Simulation summary

Na7O2At3 in I4/mmm
functional: DFT (r2SCAN)
Na–O nearest-neighbor distance: 2.26 Å
Na–At nearest-neighbor distance: 3.34 Å

Sr3Fe2TcO9 in C2/m
functional: r²SCAN+U
Tc–O nearest-neighbor distance: 1.89 Å
Fe–O nearest-neighbor distance: 1.90 Å
Sr–O nearest-neighbor distance: 2.55 Å

BaPt2ZnSn in I-4m2
functional: DFT (r2SCAN)
Pt–Sn nearest-neighbor distance: 2.67 Å
Pt–Zn nearest-neighbor distance: 2.67 Å
Ba–Pt nearest-neighbor distance: 3.46 Å

ZrTiMn11 in Cm
functional: DFT (r2SCAN)
smallest manganese–manganese separation d_min: 2.47 Å
Ti–Mn nearest-neighbor distance: 2.53 Å
Zr–Mn nearest-neighbor distance: 2.99 Å

K3CuF7 in P4/mbm
functional: DFT (r2SCAN)
Cu–F nearest-neighbor distance: 1.76 Å
K–F nearest-neighbor distance: 2.62 Å

Co2NbGa in P63/mmc
functional: DFT (r2SCAN)
smallest cobalt–cobalt separation d_min: 2.34 Å
Co–Ga nearest-neighbor distance: 2.45 Å
Co–Nb nearest-neighbor distance: 2.61 Å

C8H20N2O2Sn in Aea2
functional: r²SCAN+rVV10
H–C nearest-neighbor distance: 1.09 Å
C–O nearest-neighbor distance: 1.39 Å
N–C nearest-neighbor distance: 1.46 Å
Sn–O nearest-neighbor distance: 2.08 Å

Rb2TlInSe4 in I-4
functional: r²SCAN+rVV10
In–Se nearest-neighbor distance: 2.59 Å
Tl–Se nearest-neighbor distance: 2.66 Å
Rb–Se nearest-neighbor distance: 3.38 Å

MgZrNi2Sb2 in I-42d
functional: DFT (r2SCAN)
Zr–Ni nearest-neighbor distance: 2.59 Å
Ni–Sb nearest-neighbor distance: 2.63 Å
Mg–Ni nearest-neighbor distance: 2.67 Å

C14H14N2O2S in P-1
functional: r²SCAN+rVV10
H–N nearest-neighbor distance: 1.04 Å
C–H nearest-neighbor distance: 1.08 Å
C–O nearest-neighbor distance: 1.24 Å
C–N nearest-neighbor distance: 1.29 Å
smallest carbon–carbon separation d_min: 1.37 Å
C–S nearest-neighbor distance: 1.71 Å

Fe2Rh3Cu in P4/mmm
functional: DFT (r2SCAN)
Fe–Rh nearest-neighbor distance: 2.54 Å
Rh–Cu nearest-neighbor distance: 2.58 Å

NiIr2 in Cm
functional: DFT (r2SCAN)
Ni–Ir nearest-neighbor distance: 2.58 Å
smallest iridium–iridium separation d_min: 2.62 Å